| compound | case | method | remark | result |
|---|---|---|---|---|
| layer-doped antipolar Pbca ZrO$_{2}$ (6.25% Ge on a cation basis, filling in turn neighboring cation planes whose normal is the polar phase's b axis) | variable-cell relaxation to zero stress, Zr$_{30}$Ge$_{2}$O$_{64}$ supercell | DFT (LDA) | not checked against measurements | min(a$_{pc}$, b$_{pc}$, c$_{pc}$) 4.980 Å; pseudocubic lattice parameter b$_{pc}$, with a$_{pc}$ ≤ b$_{pc}$ ≤ c$_{pc}$ 5.013 Å; longest pseudocubic lattice parameter 5.184 Å |
| O vacancy close to the interface of a HfO$_{2}$/SiO$_{2}$ gate stack on Si$_{0.75}$Ge$_{0.25}$(001) biaxially strained to match Si | 0.3 Å into the Si0.75Ge0.25 from interface 1, the upper (001) face of Si0.75Ge0.25 against SiO2, total charge +1, reaction: Si-H-Si → Si-Si + H on a nearby anion | DFT-r2SCAN | one path at one site in one model; the products have a lower arrangement; not checked against measurements | energy of the transition state relative to the final state 1.33 eV; reaction energy 0.90 eV |